Simulation summary

| compound | space group | system | method | remark | result |
|---|---|---|---|---|---|
| Be2ZnCdSe4 | I-4 | - | hybrid DFT (HSE06) | - | computed VBM–CBM gap 3.19 eV |
| CsKLuInCl6 | R3 | on the lattice of CsKScInCl6 | DFT-PBEsol | without LO-TO splitting | maximum zone-center phonon frequency (no LO-TO splitting) 280 cm⁻¹ |